Task: estimate the HSE06 at r²SCAN's lattice result for the Ta-H pair (Ta_Hf–H_i) in orthorhombic HfO2 (Pca21) (C1 geometry, q = -2).
Answer: H-Ta bond distance at the defect site 1.781 Å